When La2PbSnO6 [R3] is calculated with DFT-PBEsol, the hole eff. mass (directional harmonic avg.) is 2.122 mₑ and the median optical transition energy is 6.709 eV.
When monoclinic W3Se3S2Te [Cm] (shear strain of +4.5% between the [100] and [010] directions) is calculated with GFN1-xTB (tight binding) (remark: doubtful: it relaxed to a cell whose proportions differ from the given one's by over 8%), the hole eff. mass (directional harmonic avg.) is 0.543 mₑ, the energy relative to the unstrained structure is 9.709 meV atom⁻¹ and the shear component of the stress tensor is 3.835 GPa.
When ZrSSe [Pmn21] is calculated with rVV10, the hole eff. mass (directional harmonic avg.) is 0.425 mₑ, the arithmetic mean of the Voigt and Reuss shear moduli is 18.41 GPa, the Hill Young's modulus EH is 47.06 GPa and the VRH Poisson's ratio is 0.278.
We ran rSCAN on monoclinic LiIn2S3I [Cm] (remark: doubtful) and found that its hole eff. mass (directional harmonic avg.) is 0.967 mₑ.
When orthorhombic SbNO2F6 [Cmmm] is calculated with DFT-r2SCAN (remark: doubtful), the hole eff. mass (directional harmonic avg.) is 4.443 mₑ.
We ran DFT-r2SCAN on hexagonal Na2TaVS4 [P-6] and found that its hole eff. mass (directional harmonic avg.) is 1.500 mₑ and its ΔE vs. P-6m2 order is -2.579 meV atom⁻¹.
When monoclinic Cd4Te2SSe [Cm] is calculated with DFT-r2SCAN, the hole eff. mass (directional harmonic avg.) is 0.287 mₑ.
We ran mBJ on YLuTi2O7 [C2] (remark: doubtful) and found that its hole eff. mass (directional harmonic avg.) is 2.622 mₑ.
We ran DFT-r2SCAN on orthorhombic Ca2TiSe4 [Cmmm] and found that its hole eff. mass (directional harmonic avg.) is 0.349 mₑ and its median optical transition energy is 3.442 eV.
We ran DFT (LDA) on orthorhombic Br [Cmce] (at a pressure of 2 GPa) (remark: doubtful) and found that its hole eff. mass (directional harmonic avg.) is 1.397 mₑ.
We ran DFT-PBEsol on monoclinic Na3Mn2BiO6 [C2] (remark: doubtful) and found that its hole eff. mass (directional harmonic avg.) is 1.834 mₑ.
We ran r2SCAN+D3(BJ) on tetragonal F [I4/m] (at a pressure of 4 GPa) and found that its hole eff. mass (directional harmonic avg.) is 4.076 mₑ.
We ran rVV10 on monoclinic C5H8NO3PTe [P2_1/c] (remark: doubtful) and found that its hole eff. mass (directional harmonic avg.) is 4.410 mₑ.
We ran OFR2 on orthorhombic HfTi2Pt4Sb4 [Aem2] (remark: doubtful) and found that its hole eff. mass (directional harmonic avg.) is 0.505 mₑ.
We ran DFT-PBEsol on hexagonal LiTaTe2 [P6_3/mmc] and found that its hole eff. mass (directional harmonic avg.) is 0.902 mₑ, its arithmetic mean of the Voigt and Reuss shear moduli is 36.93 GPa, its Hill Young's modulus EH is 91.13 GPa, its stiffness matrix element C11 is 119.5 GPa and its stiffness matrix element C12 is 29.31 GPa.
When MgAgAs-type TiPtGe is calculated with DFT-PBEsol, the hole eff. mass (directional harmonic avg.) is 0.646 mₑ.
When orthorhombic Ta2O5 [Pbam] is calculated with DFT-PBEsol (remark: doubtful), the hole eff. mass (directional harmonic avg.) is 4.907 mₑ.
When tetragonal Ga2TeSe4 [I4/m] is calculated with SCAN+rVV10, the hole eff. mass (directional harmonic avg.) is 0.922 mₑ.
We ran rVV10 on triclinic C18H12N4 [P-1] (at a pressure of 0.5 GPa) (remark: doubtful) and found that its hole eff. mass (directional harmonic avg.) is 0.663 mₑ.
When rhombohedral ScGaB2O6 [R-3] is calculated with DFT-r2SCAN, the hole eff. mass (directional harmonic avg.) is 2.083 mₑ, the arithmetic mean of the Voigt and Reuss shear moduli is 100.5 GPa, the Hill Young's modulus EH is 257.2 GPa, the stiffness matrix element C11 is 401.2 GPa and the stiffness matrix element C12 is 146.7 GPa.
We ran DFT-r2SCAN on KCs3I4 [Cmmm] (remark: doubtful) and found that its hole eff. mass (directional harmonic avg.) is 1.259 mₑ.
When orthorhombic CsPbI3 [Cmcm] (at the lattice parameters of TlPbI3) is calculated with DFT-PBEsol (remark: doubtful), the hole eff. mass (directional harmonic avg.) is 0.382 mₑ.
When tetragonal NaBeSb [P4/nmm] is calculated with DFT-PBEsol, the hole eff. mass (directional harmonic avg.) is 0.225 mₑ.
We ran DFT-PBEsol on orthorhombic Zr3HfO8 [Pmm2] (remark: doubtful) and found that its hole eff. mass (directional harmonic avg.) is 1.726 mₑ.